DFT results

compound & symmetry & case & theory & result \\
\hline
tetragonal Co4PdAl5 & P4/mmm & (101) facet, 5.5 Å film & SevenNet-l3i5 (machine-learned potential) & surface energy 2.09 J/m² \\
avogadrite (KBF4) & Pnma & - & r2SCAN+rVV10 & calculated band gap 9.31 eV \\
orthorhombic Ba2PtPd3Ga4 & C222 & zinc substituting for palladium (5-fold site), 1 in 9 & HSE & substitution energy 1.24 eV \\
RuNiCuAl2 & I4mm & (110) surface, 6.3 Å film & HISS & calculated band gap 0.00 eV \\